DFT results

formula & symmetry & system & functional & remark & result \\
\hline
alpha-quartz SiO2 & P3221 & interstitial Cu, in the lowest form on its migration path & hybrid DFT (HSE06) & not checked against measurements & minimum eigenvalue of the elastic dipole tensor P(q = +1), electron chemical potential at the VBM (positive for a defect that expands the host) 0.6 eV; intermediate principal value of the elastic dipole tensor (positive = expansive) for charge state +1, Fermi level at the VBM 0.8 eV; largest elastic dipole eigenvalue at charge +1, Fermi energy at the valence-band maximum (positive if the lattice expands) 3.8 eV \\
N on O's site in amorphous InGaZnO4 (cooled at 3 K/ps) & - & charge +1, as N bonded to an O, with O bonded to Ga at 1.94 Å, In at 2.36 Å, and N bonded to Ga at 1.92 Å, Zn at 2.18 Å, In at 2.28 Å & DFT (r2SCAN) & a learned potential made the glass & O–N distance 1.518 Å; highest harmonic frequency from a partial Hessian of the defect atoms only 794 cm^-1; net atomic charge of that O from Bader analysis -0.89 e; net atomic charge of that N from Bader analysis -0.89 e \\
clean Si(100)-p(2×2) (buckled dimers) + 10.2 Cl/nm² & - & one impact of a neutral 25 eV Ar atom, incident along the normal, aimed at a point 0.1 Å from the middle of the widest gap between the top atoms, on a line that passes 0.29 Å from Cl 1.1 Å below the top and 0.60 Å from Si 3.0 Å below the top, slab at 0 K & RPBE on r²SCAN geometries & not checked against measurements; one trajectory, not a mean & reaction energy for initial slab + free projectile → relaxed slab + outgoing species at rest 4.27 eV \\
baddeleyite-type hafnium dioxide & - & V_O–Sn_Hf pair, O site with Hf coordination number 3 and average bond distance 2.08 Å, supercell moment 0 μB for charge +2, 1 μB for charge +1, metastable atomic arrangement for charge +2 & DD-r²SCAN & one charge is never the lowest (negative U); such values missed their lab check & E_rel (q = +2, from the q = +1 geometry) 1.53 eV; Huang–Rhys factor in charge state +2, starting from the geometry of charge state +1 49; effective harmonic phonon energy of the q = +2 potential energy curve in the +2/+1 configuration coordinate diagram 28 meV; E_rel (q = +1, from the q = +2 geometry) 1.52 eV; Huang–Rhys factor in charge state +1, starting from the geometry of charge state +2 48; effective harmonic phonon energy of the q = +1 potential energy curve in the +2/+1 configuration coordinate diagram 28 meV \\
Mo(110) with an ordered (2×1) O adlayer in triply coordinated sites at θ = 1/2 & - & reaction SiMe3(NMe2) → SiMe3* + NMe2* (dissociative adsorption), 1.12 nm² slab cell & r²SCAN+rVV10 & - & TS bond length of the Si–N bond that is cleaved 2.18 Å; lower bound on the TS imaginary frequency 52 cm^-1 \\
CH3C(C)CHC(CH3)CH2O on the (10-11) surface of ruthenium & - & - & rev-vdW-DF2 & - & d(C_ads–Ru_surf), shortest 2.04 Å; d(O_ads–Ru_surf), shortest 2.08 Å; longest C–C bond in the adsorbed species 1.54 Å; carbon–oxygen bond length in the adsorbate 1.44 Å \\
rocksalt MgO with 1 Mg replaced by Be in a supercell of 16 formula units & - & (111) film clamped to the lattice of VN, space group Cm, pseudocubic axes a ≤ b ≤ c, single domain at 0 K and fixed strain & r²SCAN+rVV10 with PBEsol's Born charges and ε∞ & not checked against measurements; r2SCAN+rVV10 missed a lab check of how strain shifts anatase's soft mode; r2SCAN+rVV10 misses the rise in permittivity seen in real (Be,Mg)O films & change in out-of-plane polarization from 0 to 1 MV/cm, for the softer sign of the field 0.79 μC/cm2; ESD (1 MV/cm, field normal to film, softer sense) 0.40 J/cm³ \\